When a (10-10)-oriented surface of Sc6Zr2Ag (#189) (21.8 Å film) is calculated with GGA-PBEsol, the electron work function is 3.70 eV. When a (11-20)-oriented surface of Ti4GaC2Se (#187) (7.8 Å film) is calculated with HSE, the electron work function is 3.38 eV. When a (100)-oriented surface of SrPd2GaSi (#129) (6.4 Å film) is calculated with HSE, the electron work function is 3.44 eV. When the (11-20) surface of Ru2Co (P-6m2) (7.9 Å film) is calculated with HSEsol, the electron work function is 4.28 eV. When a (100)-oriented surface of ZrTiPd (#129) (7.9 Å film) is calculated with BEEF-vdW, the electron work function is 3.81 eV. When the (110) surface of PtCu2Al (F-43m) (6.3 Å film) is calculated with r²SCAN, the electron work function is 4.90 eV. We ran r²SCAN on the (100) surface of CoNi2Au3Sn6 (C2/m) (12.7 Å film) and found that its electron work function is 4.64 eV. We ran N12 on a (001) film of Au6Cu5In (about 13 Å thick ({110} on the underlying cubic axes)) and found that its electron work function is 4.62 eV. When the (001) surface of TiNb4C4 (I4/m) (6.7 Å film) is calculated with GGA-PBEsol, the electron work function is 3.70 eV. When a (110)-oriented slab of PtGe2 (about 11 Å thick, with Pd for the outermost Pt) is calculated with HSE (remark: doubtful), the electron work function is 4.67 eV. When a (110)-oriented surface of MgMn2Rh3 (#123) (8.5 Å film) is calculated with GGA-PBEsol, the electron work function is 4.50 eV. When the (110) surface of Ta4W5Mo (P4/mmm) (6.8 Å film) is calculated with GGA-PBEsol, the electron work function is 4.82 eV.